GLLB-SC predicts that Na2ZnBr4 (space group Cmmm, No. 65) (biaxial ε_∥ = +2%, (001) plane) (remark: doubtful) has a reciprocal of the direction-averaged inverse hole effective mass of 1.366 m_e. DFT (r2SCAN) predicts that Mg2TiO4 (space group Imma, No. 74) (biaxial ε_∥ = -1.6%, (010) plane) (remark: doubtful) has a reciprocal of the direction-averaged inverse hole effective mass of 2.103 m_e. vdW-DF gives PtSnSe3 (space group C2/m) a reciprocal of the direction-averaged inverse hole effective mass of 0.944 m_e. r2SCAN+D3(BJ) gives HgGaBr4 (space group P-1) a reciprocal of the direction-averaged inverse hole effective mass of 1.234 m_e. HSE06+D3 gives C4Br4S3 (space group P-1) (+0.75% biaxial strain in the (010) plane) (remark: doubtful) a reciprocal of the direction-averaged inverse hole effective mass of 3.283 m_e. DFT (r2SCAN) gives Al4SnGeTe2 (space group I-4, No. 82) ([110] axis strained uniaxially by +1.2%) a reciprocal of the direction-averaged inverse hole effective mass of 0.225 m_e, an energy relative to the unstrained structure of 0.958 meV per atom and a uniaxial tensile stress (negative in compression) of 0.919 GPa. DFT-PBEsol predicts that AgZn2GaS4 (space group Aem2, No. 39) (remark: doubtful) has a reciprocal of the direction-averaged inverse hole effective mass of 0.826 m_e. rev-vdW-DF2 predicts that 1T-Lu2CCl2 has a reciprocal of the direction-averaged inverse hole effective mass of 0.944 m_e. DFT-PBEsol gives Cs4CdZnGe2 (space group C2/m, No. 12) a reciprocal of the direction-averaged inverse hole effective mass of 0.424 m_e. vdW-DF-C09 gives SrMnWO6 (space group P312) a reciprocal of the direction-averaged inverse hole effective mass of 1.737 m_e and a highest spin moment of any atom of 2.689 Bohr magnetons. DFT (r2SCAN) predicts that KSb (space group P21/c, No. 14) has a reciprocal of the direction-averaged inverse hole effective mass of 1.480 m_e. r2SCAN+D3(BJ) predicts that C2N4O4S3 (space group C2/c, No. 15) (at p = 4.5 GPa) has a reciprocal of the direction-averaged inverse hole effective mass of 1.904 m_e.